{"formula": "D022 Al3Ta", "sg": "I4/mmm, no. 139", "xc": "r2SCAN+rVV10//rev-vdW-DF2", "remark": "not checked against measurements", "harmonic free energy of formation at 200 °C [eV/atom]": -0.329, "harmonic free energy of formation at 300 °C [eV/atom]": -0.322, "harmonic free energy of formation at 400 °C [eV/atom]": -0.314}